{"formula": "CdAl4Sb4Se", "sg": "Cm", "xc": "r²SCAN", "hole mass (harmonic mean over directions) [m_e]": 0.249, "median energy of the optical transitions [eV]": 4.094}